Calculated properties

The reaction N-H* + Hf(NEtMe)4 → N-Hf(NEtMe)3* + HNEtMe (first ligand exchange) on TiN(111), with a full layer of NH in the places of the next N (0.93 nm² cell) was studied in RPBE//r²SCAN+rVV10 (remark: not checked against measurements), where its ΔE_ads before reaction (negative if bound) equals 0.77 eV, its energy of reaction between isolated reactants and isolated products equals 1.44 eV, its ΔE_rxn from the separated reactants to the separated products, at the most favourable site found equals 0.67 eV and its energy of the adsorbed products relative to the separated reactants, before desorption equals 3.21 eV.